Pd₂Au₅Ag₂ [C2/m, No. 12] | PET-OMAD-S (machine-learned potential) | bulk modulus 156 GPa
HfZn₂Ga₂ [Cmcm, No. 63] | r2SCAN+rVV10+SOC | theoretical E_gap 0.00 eV
SrCa₂Au [Pnma, No. 62], (010) face, 9.9 Å film | GGA-PBEsol | DOS within ~0.2 eV of E_F 0.973 states/eV per atom
RbAuSe [Cmcm, No. 63], point defect Hg_Au, 1 in 8 | GGA-PBEsol | total spin magnetic moment of the cell 1 μ_B | largest local magnetic moment (spin contribution) 0.198 μ_B
Nb₃AsSe₃ [P6₃/m, No. 176], point defect Pb_As, 1 in 4 | SG4 | DOS within ~0.4 eV of E_F 0.476 states/eV per atom
TaNb₂Ge₆ [C222, No. 21], (001) face, 6.7 Å film | PBEsol+DMFT | largest lasting magnetic moment of any d shell in the paramagnetic regime 0.232 μ_B | largest instantaneous d-shell moment m_inst 1.766 μ_B | quasiparticle mass enhancement factor m*/m_b 1.079
NbPt₁₂Zn₃ [P4/mmm, No. 123], point defect Nᵢ⁰, 32-atom cell | r2SCAN+SOC | DOS within ~0.4 eV of E_F 0.623 states/eV per atom
Hf₂S [P6₃/mmc, No. 194], point defect F_S, 1 in 8 | r²SCAN | lattice constant a 3.355 angstrom | cell parameter along the c axis 11.75 angstrom | mean dopant–neighbour distance over the 6 closest atoms 2.609 angstrom | relative change in volume per atom -1.481 %
Y2O2BrI [P4mm] | LDA (remark: doubtful) | hole effective mass (harmonic mean over directions) 0.667 m0
BaAlSiF [P4/nmm, No. 129], (101) face, 11.5 Å film | HSE06 | CBM depth below vacuum 3.69 eV
Zn₇S₆Te [R3m, No. 160], point defect Te_Zn⁰ (site 7 of 7), 42-atom cell, from the pure elements | PET-OMat-S+D3(BJ) (machine-learned potential) | E_form 2.66 eV
ordered InP₀.₂₅As₀.₇₅ [Pmn2₁, No. 31], point defect v_As⁰ (site 2 of 3), 32-atom cell | AM05 | theoretical E_gap (HOMO-LUMO) 0.000 eV